Computed values

With vdW-DF-cx, we obtain for BeCuSeTe (space group Cc) (remark: doubtful: it includes the strain energy of another functional's geometry) an energy of mixing from Be2SeTe and Cu2SeTe in the I-42d structure of 44.16 meV/atom.